Simulation summary

When AlPd<sub>3</sub>Ti<sub>2</sub> (P2/m, no. 10) is calculated with r2SCAN meta-GGA, the abs(C<sub>Q</sub>) for Al is 4.87 MHz and the frequency of the uppermost Al NQR line is 1.44 MHz.

When La<sub>2</sub>Sb<sub>2</sub>Sr (P4/mbm, no. 127) is calculated with r2SCAN+rVV10, the main component V<sub>zz</sub> of the EFG tensor at Sb is -1.47 ×10²¹ V/m², the EFG asymmetry (Sb) is 0.51, the abs(C<sub>Q</sub>) for Sb is 19.2 MHz and the frequency of the uppermost Sb NQR line is 5.52 MHz.

When Rb<sub>2</sub>CaH<sub>4</sub>(001) with an In<sub>2</sub>O<sub>3</sub>(100) overlayer is calculated with r2SCAN+rVV10, the ideal work of separation is 1.13 J m-2 and the interface dipole barrier is 2.72 eV.

We ran r2SCAN+rVV10 on the Mössbauer hyperfine parameters of 197Au in AuBi<sub>2</sub>Sn<sub>3</sub>Sr<sub>3</sub> (P-62m, no. 189) and found that its quadrupole splitting (QS) at the Au site is -0.51 mm/s, its main component V<sub>zz</sub> of the EFG tensor at Au is -4.84 ×10²¹ V/m² and its EFG asymmetry (Au) is 0.00.